Calculated properties

Cs3VO4 (Imm2) / DFT-LDA / formation energy: -2.40 eV per atom
Lu2PbF2 (R-3m, no. 166) / HSE06+D3(BJ) / formation energy: -2.02 eV per atom